RPBE-D3//r²SCAN+rVV10 gives tBuCOOH adsorbed on hydroxylated monoclinic HfO2(-111), with 2.3 terminal OH and 2.3 bridging OH per nm² (coverage 0.76 per nm², reacted: split into C5H9O2 (on Hf) and H (on O), 1 O-H bond opened) (remark: not checked against measurements; other products may be lower) an E_ads for reactive adsorption from the gas phase (negative if exothermic) of -2.10 eV.
r²SCAN+rVV10 gives one H2O molecule in amorphous-phase Al2SiO5 (most favorable site in one cell, center to nearest glass atom 1.87 Å before insertion, shortest contact after insertion 1.39 Å for H–O, no thermal motion) (remark: a learned potential made the glass; for the intact gas, which may also react with the glass) a 7th highest harmonic eigenfrequency of the guest with the glass immobilised of 690 cm^-1, a 8th highest harmonic eigenfrequency of the guest with the glass immobilised of 410 cm^-1 and a 9th highest harmonic eigenfrequency of the guest with the glass immobilised of 270 cm^-1.